At the r²SCAN with semicore states level, an O atom (bonded to 3 Ga at 1.86 to 1.93 Å) in amorphous Ga-Zn-O with Ga:Zn = 2:1 (quenched sample no. 6, free of defects) (remark: such values missed their lab check; a learned potential made the glass) shows a quadrupole coupling C_Q of ¹⁷O of 5.25 MHz.
According to HSE06 on r²SCAN geometries, an O atom (bonded to 3 In and 1 Zn; 3.70 Å from the defect) at an O vacancy (charge +2; the missing O was bonded to 2 In and 1 Zn; nearest metals Zn at 2.1 Å, In at 2.5 Å, In at 2.5 Å, Zn at 2.6 Å and In at 3.4 Å) in amorphous In-Zn-O with In:Zn = 5:1 (remark: such values missed their lab check; a learned potential made the glass) has a quadrupole coupling C_Q of ¹⁷O of 3.05 MHz.
According to HSE06 on r²SCAN geometries, an O atom (bonded to 3 Ga; 3.21 Å from the defect) at an O vacancy (charge +2; the missing O was bonded to 1 In and 2 Ga; nearest metals Ga at 2.4 Å, In at 2.5 Å, Ga at 2.5 Å, In at 3.1 Å and Ga at 3.6 Å) in amorphous In-Ga-O with In:Ga = 1:2 (remark: such values missed their lab check; a learned potential made the glass; includes a lasting rearrangement of the glass) has a quadrupole coupling C_Q of ¹⁷O of 5.32 MHz.
At the LAK on r²SCAN geometries level, an O atom (bonded to 3 Ga; 2.90 Å from the defect) at an O vacancy holding one H (charge +1; as H on metal; the missing O was bonded to 1 In, 1 Ga and 1 Zn; nearest metals Ga at 2.1 Å, Zn at 2.1 Å, In at 2.7 Å, Ga at 2.7 Å and Zn at 3.1 Å) in In-Ga-Zn oxide (amorphous, 1:4:1 metal atomic ratio) (remark: such values missed their lab check; a learned potential made the glass; the sign means little, as η is near 1) shows a quadrupole coupling C_Q of ¹⁷O of 3.81 MHz.
According to LAK on r²SCAN geometries, an O atom (neighbours Ga at 1.85 Å (which has 4 O), Zn at 1.91 Å (4 O), In at 2.23 Å (5 O), In at 2.24 Å (6 O); 3.13 Å from the defect) at an O vacancy (charge +2; the missing O was bonded to 1 In and 2 Ga; nearest metals Ga at 1.7 Å, Ga at 2.2 Å, In at 2.3 Å, Zn at 3.1 Å and In at 3.3 Å) in In-Ga-Zn oxide (amorphous, 2:1:1 metal atomic ratio) (remark: such values missed their lab check; a learned potential made the glass; includes a lasting rearrangement of the glass; the sign means little, as η is near 1) has a quadrupole coupling C_Q of ¹⁷O of 0.90 MHz and a field-gradient asymmetry η of 0.99.
According to LAK on r²SCAN geometries, an O atom (bonded to 2 In and 2 Zn; 3.09 Å from the defect) at an O vacancy with one H 4.1 Å away (charge -1; as H on metal; the missing O was bonded to 1 In and 3 Zn; the metals nearest to the vacant site are In at 1.4 Å, Zn at 1.8 Å, Zn at 2.1 Å, Zn at 2.7 Å and Zn at 3.3 Å) in amorphous In-Zn-O with In:Zn = 1:3 (remark: such values missed their lab check; a learned potential made the glass; it may ionize in a larger cell; metals trap two of the electrons, and in HSE06 such forms are almost never as stable as charge +1; the sign means little, as η is near 1) has a quadrupole coupling C_Q of ¹⁷O of 1.44 MHz.
According to LAK on r²SCAN geometries, an O atom (bonded to 1 In and 2 Ga; 2.66 Å from the defect) at interstitial H (charge -1; as H on metal; nearest metals Ga at 1.5 Å, In at 2.2 Å, Ga at 2.7 Å, Ga at 3.1 Å and Ga at 3.2 Å) in amorphous In-Ga-O with In:Ga = 1:5 (remark: such values missed their lab check; a learned potential made the glass; usually not the lowest form at this charge) has a quadrupole coupling C_Q of ¹⁷O of 4.45 MHz.
According to DFT (r2SCAN), an O atom (bonded to 4 In; 2.62 Å from the defect) at interstitial H (charge +1; as a hydroxyl; nearest metals In at 2.6 Å, Ga at 2.7 Å, In at 2.7 Å, In at 2.9 Å and In at 3.0 Å) in In-Ga-Zn oxide (amorphous, 3:1:1 metal atomic ratio) (remark: such values missed their lab check; a learned potential made the glass) has a quadrupole coupling C_Q of ¹⁷O of -3.29 MHz and a field-gradient asymmetry η of 0.65.
At the HSE06 on r²SCAN geometries level, an O atom (bonded to 1 In and 2 Ga; 2.36 Å from the defect) at an O vacancy (charge +2; the missing O was bonded to 1 In and 2 Ga; nearest metals Ga at 1.7 Å, In at 2.4 Å, Ga at 2.9 Å, Ga at 3.0 Å and In at 3.4 Å) in In-Ga-Zn oxide (amorphous, 3:2:1 metal atomic ratio) (remark: such values missed their lab check; a learned potential made the glass; includes a lasting rearrangement of the glass) shows a quadrupole coupling C_Q of ¹⁷O of 5.16 MHz.
According to DFT (r2SCAN), an O atom (bonded to 2 In and 1 Ga; 3.32 Å from the defect) at an O vacancy holding one H (charge +1; as H on metal; the missing O was bonded to 2 Ga and 1 Zn; nearest metals Ga at 1.7 Å, Zn at 2.1 Å, Ga at 2.8 Å, Zn at 2.9 Å and In at 3.4 Å) in In-Ga-Zn oxide (amorphous, 2:1:2 metal atomic ratio) (remark: such values missed their lab check; a learned potential made the glass; includes a lasting rearrangement of the glass) has a quadrupole coupling C_Q of ¹⁷O of 6.59 MHz and a field-gradient asymmetry η of 0.15.
At the LAK on r²SCAN geometries level, an O atom (bonded to 2 In and 1 Ga; 2.96 Å from the defect) at an O vacancy holding one H (charge -1; as H on metal; the missing O was bonded to 2 In and 1 Ga; nearest metals Ga at 1.6 Å, In at 1.9 Å, In at 2.4 Å, In at 3.1 Å and Ga at 3.1 Å) in amorphous In-Ga-O with In:Ga = 2:1 (remark: such values missed their lab check; a learned potential made the glass; metals trap two of the electrons, and in HSE06 such forms are almost never as stable as charge +1) shows a quadrupole coupling C_Q of ¹⁷O of 5.43 MHz.
According to DFT (r2SCAN), an O atom (neighbours Ga at 1.98 Å (which has 4 O), In at 2.16 Å (6 O), In at 2.33 Å (5 O), In at 2.56 Å (6 O); 2.78 Å from the defect) at interstitial H (charge -1; as H on metal; nearest metals Ga at 1.7 Å, In at 2.2 Å, Ga at 2.8 Å, Zn at 2.9 Å and In at 3.0 Å) in In-Ga-Zn oxide (amorphous, 2:3:1 metal atomic ratio) (remark: such values missed their lab check; a learned potential made the glass; usually not the lowest form at this charge; includes a lasting rearrangement of the glass) has a quadrupole coupling C_Q of ¹⁷O of 2.93 MHz and a field-gradient asymmetry η of 0.63.
At the LAK on r²SCAN geometries level, an O atom (bonded to 1 In and 3 Zn at 1.94 to 2.16 Å) in In-Ga-Zn oxide (amorphous, 1:1:4 metal atomic ratio) (quenched sample no. 5, free of defects) (remark: such values missed their lab check; a learned potential made the glass) shows a quadrupole coupling C_Q of ¹⁷O of 1.33 MHz.
According to HSE06 on r²SCAN geometries, an O atom (bonded to 2 Ga and 2 Zn; to 1 Ga and 2 Zn without the defect; 3.89 Å from the defect) at an O vacancy holding two H (charge +2; as one H on metal and a hydroxyl; the missing O was bonded to 3 Ga; nearest metals Ga at 1.6 Å, Ga at 2.6 Å, Ga at 3.0 Å, Ga at 3.3 Å and Ga at 3.3 Å) in amorphous Ga-Zn oxide (Ga:Zn = 5:1) (remark: such values missed their lab check; a learned potential made the glass) has a quadrupole coupling C_Q of ¹⁷O of 5.02 MHz.
At the HSE06 on r²SCAN geometries level, an O atom (bonded to 4 In; 3.27 Å from the defect) at interstitial H (charge -1; as H on metal; nearest metals Zn at 1.6 Å, Zn at 1.6 Å, In at 2.9 Å, In at 2.9 Å and In at 3.2 Å) in amorphous In-Zn oxide (In:Zn = 1:1) (remark: such values missed their lab check; a learned potential made the glass; usually not the lowest form at this charge; includes a lasting rearrangement of the glass) shows a quadrupole coupling C_Q of ¹⁷O of -1.96 MHz.
According to r²SCAN with semicore states, an O atom (bonded to 1 In and 2 Ga at 1.89 to 2.10 Å) in amorphous In-Ga-Zn oxide (In:Ga:Zn = 1:3:2) (defect-free, quenched sample 8) (remark: such values missed their lab check; a learned potential made the glass) has a quadrupole coupling C_Q of ¹⁷O of 2.89 MHz.
At the LAK on r²SCAN geometries level, an O atom (bonded to 4 Zn; 2.80 Å from the defect) at an O vacancy holding one H (charge -1; as H on metal; the missing O was bonded to 4 Zn; nearest metals Zn at 1.9 Å, Zn at 1.9 Å, Zn at 2.0 Å, Zn at 2.5 Å and In at 3.0 Å) in amorphous In-Zn oxide (In:Zn = 1:5) (remark: such values missed their lab check; a learned potential made the glass; it may ionize in a larger cell; metals trap two of the electrons, and in HSE06 such forms are almost never as stable as charge +1) shows a quadrupole coupling C_Q of ¹⁷O of 4.05 MHz.
According to DFT (r2SCAN), an O atom (bonded to 3 Ga; 3.19 Å from the defect) (the lower in coupling of 2 such) at interstitial H (charge -1; as a hydroxyl; nearest metals Ga at 2.4 Å, Ga at 2.5 Å, Ga at 2.6 Å, Ga at 2.6 Å and Ga at 2.9 Å) in amorphous Ga2O3 (remark: such values missed their lab check; a learned potential made the glass; metals trap two of the electrons; includes a lasting rearrangement of the glass) has a quadrupole coupling C_Q of ¹⁷O of 2.99 MHz and a field-gradient asymmetry η of 0.55.
At the LAK on r²SCAN geometries level, an O atom (neighbours In at 2.10 Å (which has 4 O), In at 2.11 Å (5 O), In at 2.17 Å (5 O); 1.89 Å from the defect) at an O vacancy (charge +2; the missing O was bonded to 2 In and 1 Zn; nearest metals In at 2.4 Å, Zn at 2.6 Å, In at 2.8 Å, In at 3.0 Å and In at 3.1 Å) in amorphous In-Zn-O with In:Zn = 2:1 (remark: such values missed their lab check; a learned potential made the glass) shows a quadrupole coupling C_Q of ¹⁷O of 3.22 MHz and a field-gradient asymmetry η of 0.66.
At the HSE06 on r²SCAN geometries level, an O atom (bonded to 1 In and 2 Ga; 3.84 Å from the defect) at an O vacancy (charge 0; the missing O was bonded to 3 In and 1 Zn; nearest metals In at 2.2 Å, In at 2.3 Å, Zn at 2.4 Å, Zn at 3.2 Å and Zn at 3.2 Å) in In-Ga-Zn oxide (amorphous, 2:1:3 metal atomic ratio) (remark: such values missed their lab check; a learned potential made the glass; it may ionize in a larger cell; includes a lasting rearrangement of the glass) shows a quadrupole coupling C_Q of ¹⁷O of 5.57 MHz.
According to LAK on r²SCAN geometries, an O atom (bonded to 4 In at 2.17 to 2.31 Å) in amorphous In2O3 (quenched sample no. 6, free of defects) (remark: such values missed their lab check; a learned potential made the glass) has a quadrupole coupling C_Q of ¹⁷O of -1.62 MHz.
According to HSE06 on r²SCAN geometries, an O atom (bonded to 3 In and 1 Zn; to 2 In and 1 Zn without the defect; 2.72 Å from the defect) at an O vacancy holding two H (charge +2; as one H on metal and a hydroxyl; the missing O was bonded to 4 In; nearest metals In at 2.1 Å, In at 2.3 Å, In at 2.3 Å, In at 2.6 Å and Ga at 3.5 Å) in In-Ga-Zn oxide (amorphous, 3:1:2 metal atomic ratio) (remark: such values missed their lab check; a learned potential made the glass) has a quadrupole coupling C_Q of ¹⁷O of -2.26 MHz.
At the DFT (r2SCAN) level, an O atom (bonded to 1 Ga and 2 Zn; 3.96 Å from the defect) at interstitial H (charge -1; as a hydroxyl; nearest metals Zn at 2.2 Å, Zn at 2.4 Å, Zn at 2.4 Å, Zn at 2.5 Å and Zn at 2.6 Å) in amorphous Ga-Zn-O with Ga:Zn = 1:2 (remark: such values missed their lab check; a learned potential made the glass; metals trap two of the electrons, and in HSE06 such forms are almost never as stable as charge +1; includes a lasting rearrangement of the glass) shows a quadrupole coupling C_Q of ¹⁷O of 4.17 MHz and a field-gradient asymmetry η of 0.56.
According to HSE06 on r²SCAN geometries, an O atom (bonded to 1 In and 2 Ga; 2.84 Å from the defect) at an O vacancy with one H 2.1 Å away (charge -1; as H on metal; the missing O was bonded to 1 Ga and 3 Zn; the metals nearest to the vacant site are Ga at 1.5 Å, Zn at 1.7 Å, Zn at 1.8 Å, Zn at 2.0 Å and Zn at 3.3 Å) in In-Ga-Zn oxide (amorphous, 1:1:2 metal atomic ratio) (remark: such values missed their lab check; a learned potential made the glass; it may ionize in a larger cell; metals trap two of the electrons, and in HSE06 such forms are almost never as stable as charge +1) has a quadrupole coupling C_Q of ¹⁷O of 5.93 MHz.
According to LAK on r²SCAN geometries, an O atom (bonded to 1 In and 2 Ga; 3.92 Å from the defect) at an O vacancy (charge +2; the missing O was bonded to 1 In and 2 Ga; nearest metals Ga at 1.7 Å, Ga at 1.8 Å, In at 2.1 Å, Ga at 2.9 Å and Ga at 3.2 Å) in amorphous In-Ga-O with In:Ga = 1:1 (remark: such values missed their lab check; a learned potential made the glass; includes a lasting rearrangement of the glass) has a quadrupole coupling C_Q of ¹⁷O of 5.02 MHz.
At the DFT (r2SCAN) level, an O atom (bonded to 4 Zn; 3.76 Å from the defect) at an O vacancy holding two H (charge 0; as two H on metals; the missing O was bonded to 1 In and 3 Zn; nearest metals Zn at 1.8 Å, In at 1.8 Å, Zn at 2.2 Å, Zn at 2.7 Å and In at 3.2 Å) in amorphous In-Zn-O with In:Zn = 1:2 (remark: such values missed their lab check; a learned potential made the glass) shows a quadrupole coupling C_Q of ¹⁷O of 1.67 MHz and a field-gradient asymmetry η of 0.73.
According to DFT (r2SCAN), an O atom (of a hydroxyl; neighbours Ga at 1.95 Å (which has 6 O), In at 2.18 Å (6 O); H at 0.984 Å; 0.98 Å from the defect) at two interstitial H from a split H2 (charge 0; as one H on metal and a hydroxyl; the metals nearest to either H are In at 1.9 Å, In at 2.4 Å, Ga at 2.4 Å, In at 2.5 Å and In at 2.9 Å) in amorphous In-Ga oxide (In:Ga = 3:1) (remark: such values missed their lab check; a learned potential made the glass) has a quadrupole coupling C_Q of ¹⁷O of 6.16 MHz and a field-gradient asymmetry η of 0.72.
At the HSE06 on r²SCAN geometries level, an O atom (bonded to 1 In, 1 Ga and 1 Zn; 2.66 Å from the defect) at interstitial H (charge +1; as a hydroxyl; nearest metals Ga at 2.4 Å, Zn at 2.6 Å, Ga at 2.7 Å, Ga at 3.3 Å and In at 3.4 Å) in In-Ga-Zn oxide (amorphous, 1:2:1 metal atomic ratio) (remark: such values missed their lab check; a learned potential made the glass) shows a quadrupole coupling C_Q of ¹⁷O of 6.13 MHz.
At the DFT (r2SCAN) level, an O atom (bonded to 2 Ga and 2 Zn; 3.71 Å from the defect) at an O vacancy holding two H (charge +2; as one H on metal and a hydroxyl; the missing O was bonded to 2 Ga and 1 Zn; nearest metals Zn at 1.7 Å, Ga at 1.8 Å, Ga at 3.0 Å, Ga at 3.1 Å and Ga at 3.6 Å) in amorphous Ga-Zn-O with Ga:Zn = 1:1 (remark: such values missed their lab check; a learned potential made the glass; includes a lasting rearrangement of the glass) shows a quadrupole coupling C_Q of ¹⁷O of 2.84 MHz and a field-gradient asymmetry η of 0.18.
According to DFT (r2SCAN), an O atom (bonded to 4 In; 3.83 Å from the defect) at an O vacancy holding two H (charge +2; as one H on metal and a hydroxyl; the missing O was bonded to 2 In and 1 Ga; nearest metals Ga at 1.8 Å, In at 2.0 Å, In at 2.3 Å, In at 3.2 Å and In at 3.5 Å) in amorphous In-Ga-Zn oxide (In:Ga:Zn = 10:1:1) (remark: such values missed their lab check; a learned potential made the glass) has a quadrupole coupling C_Q of ¹⁷O of 3.15 MHz and a field-gradient asymmetry η of 0.64.
According to HSE06 on r²SCAN geometries, an O atom (bonded to 1 In and 3 Zn; 2.93 Å from the defect) at interstitial H (charge +1; as a hydroxyl; nearest metals Ga at 2.4 Å, Ga at 2.5 Å, Zn at 2.8 Å, In at 3.4 Å and Zn at 3.5 Å) in In-Ga-Zn oxide (amorphous, 1:3:6 metal atomic ratio) (remark: such values missed their lab check; a learned potential made the glass) has a quadrupole coupling C_Q of ¹⁷O of -1.92 MHz.
At the HSE06 on r²SCAN geometries level, an O atom (bonded to 3 In; 3.13 Å from the defect) at an O vacancy holding one H (charge -1; as H on metal; the missing O was bonded to 4 In; nearest metals In at 1.6 Å, In at 2.0 Å, In at 2.3 Å, In at 2.7 Å and In at 3.8 Å) in In-Ga-Zn oxide (amorphous, 4:1:1 metal atomic ratio) (remark: such values missed their lab check; a learned potential made the glass; it may ionize in a larger cell; metals trap two of the electrons, and in HSE06 such forms are almost never as stable as charge +1) shows a quadrupole coupling C_Q of ¹⁷O of 5.30 MHz.